Calculated properties

SevenNet-0 (machine-learned potential) run on tetragonal Ti₂WSi₂ (P4/mbm, tetragonal) (remark: without LO-TO splitting) finished: maximum zone-center phonon frequency (no LO-TO splitting) = 436 cm⁻¹
DFT-PBEsol run on tetragonal WPd₃ (I4/mmm, tetragonal), same cell size and shape as NbPd₃ (remark: without LO-TO splitting) finished: maximum zone-center phonon frequency (no LO-TO splitting) = 214 cm⁻¹
hybrid DFT (HSE06) run on tetragonal Co₂NbSi₃ (P-4m2, tetragonal) finished: formation energy per atom = -0.32 eV/atom
hybrid DFT (HSE06) run on La4LuSc3O12 (P-1) finished: mean interatomic distance between scandium and its 6 nearest neighbouring atoms = 2.115 Å
DFT (r2SCAN) run on tetragonal MoNi₂Cu (P4/mmm, tetragonal) finished: out-of-plane (c-axis) ρλ product = 9.211 10⁻¹⁶ Ω m²
optB88-vdW run on tetragonal Li₂SrSiO₄ (I-42m, tetragonal) finished: calculated band gap = 5.23 eV
SevenNet-0 (machine-learned potential) run on orthorhombic LaLuInF₇ (Amm2, orthorhombic) finished: average volume per atom = 18.5 Å³/atom
PET-OMAD-S (machine-learned potential) run on cubic RbTaF₃ (Pm-3m, cubic), (001) biaxial strain, ε = -1.5% finished: average volume per atom = 15.2 Å³/atom